DFT results

## Sr2GaN2I in R-3m
r²SCAN+rVV10 results
calculated band gap: 2.10 eV

## Ca2SnO4 in Pbam
DFT-r2SCAN results
remark: without LO-TO splitting
top optical phonon: 623 cm⁻¹

## FeNb3N3 in Pmma
DFT-r2SCAN results
volume: 11.6 Å³ per atom

## Ni3In2Se2 in R-3m, compare: mixture
BEEF-vdW against the same mixture results
energy in BEEF-vdW above the mixture of its competing phases: 8 meV per atom